Nb<sub>2</sub>N (diniobium nitride) (P-31m, #162), Cl<sub>i</sub> diffusion, resting state: Cl_N + kicked-out N by r2SCAN (remark: not checked against measurements; the lowest interstitial has a host atom off its site, which may take a high barrier to reach; in the undisturbed crystal it would dissolve less, bind to vacancies more strongly and perhaps move faster; the small cell strains the saddle, raising its energy; reaching this path from the most stable site may cost more) -> 3D migration energy barrier E<sub>m</sub> without zero-point correction 2.69 eV, migration energy for three-dimensional diffusion including zero-point energy 2.68 eV
[Cr(CH<sub>3</sub>N<sub>5</sub>)(OH)<sub>2</sub>(H<sub>2</sub>O)<sub>3</sub>]⁺ dissolved in water, octahedral, quartet, ligand bound by 1 ring N, protonated at ring N; ligand, in any protonation state: 5-aminotetrazolate by B3LYP-D4/C-PCM with 12 explicit outer waters -> mean Cr–N_ring bond distance 2.085 Å, mean Cr–OH bond distance 1.926 Å, average chromium–water bond length 2.052 Å, number of hydrogen bonds donated to outer-sphere water molecules 8, number of hydrogen bonds accepted from outer-sphere water molecules 6
bond cleavage in Mo(NH<sub>3</sub>)(CO)<sub>5</sub>* yielding Mo(NH<sub>2</sub>)(CO)<sub>5</sub>* and H* on the Mo/N-terminated (001) facet of β-phase Mo<sub>2</sub>N by rev-vdW-DF2 (remark: this method puts whole depositions too far uphill) -> reaction energy with each species adsorbed separately 0.20 eV
elementary step CH<sub>3</sub>(ads) → CH<sub>2</sub>(ads) + H(ads) on CoAl(110) terminated by both Al and Co, at CH<sub>3</sub> precoverage of 7.7 nm⁻², supercell area of 0.91 nm² by harmonic transition-state theory on rev-vdW-DF2 (remark: this method missed its lab check on clean surfaces' barriers) -> lg(k<sub>rev</sub>/s⁻¹) at 300 °C, site-normalised, unit coverages 9.9
Pt(NH<sub>2</sub>)<sub>2</sub>F<sub>4</sub> + NH<sub>3</sub> → Pt(NH<sub>2</sub>)<sub>3</sub>F<sub>3</sub> + HF (gas-phase protonolysis) by PBE0-D3(BJ)//ωB97X-D3(BJ) (remark: the same calculation in ωB97M-V missed its lab check on transition metals' reaction enthalpies; spin-contaminated; a species has a lower, rearranged form) -> reaction enthalpy ΔH<sub>r</sub> (298 K) -50.8 kJ mol⁻¹
amorphous multicomponent oxide with In, Ga and Zn cations in a mole ratio of 2:3:1, O atom (bonded to 2 In and 2 Ga; 3.38 Å from the defect) at an O vacancy holding one H (charge -1; as H on metal; the missing O was bonded to 1 In, 1 Ga and 2 Zn; nearest metals Zn at 1.8 Å, Zn at 1.9 Å, Ga at 2.1 Å, In at 2.4 Å and In at 3.4 Å) by r2SCAN (remark: not checked against measurements; a learned potential made the glass; metals trap two of the electrons, and in HSE06 such forms are almost never as stable as charge +1; without the cell's charged background, about 0.2 eV higher per unit of positive charge; with the core hole its sign may differ) -> initial-state O 1s core-level shift (CLS) from the mean O binding energy in the defect-free film 0.58 eV, O 1s binding energy shift in the initial-state approximation, relative to the same atom without the defect -0.24 eV
gas-phase oxidative addition CuCp + SiH4 → CuH(SiH3)Cp by ωB97X-D3(BJ) (remark: a species has a lower, rearranged form; a species is a high-lying triplet, not what would really form) -> reaction entropy ΔS<sub>r</sub> (298 K, 1 bar) -83.2 J/(mol K), zero-point energy difference (products minus reactants) -7.6 kJ mol⁻¹
clean (110) surface of molybdenum, band of the C-H stretch of CH2 bonded to three Mo (the higher in wavenumber of 2 such; one mode per cell) at the reacting site after the step Me* → CH2* + H* (earlier: Me is adsorbed alone), 1.1 nm² surface cell by r²SCAN+rVV10 (remark: the product may have lower forms) -> ⟨d⟩ of the stretching bonds 1.098 Å, Cartesian harmonic force constant k coupling the two atoms along their bond 30.2 eV/Å²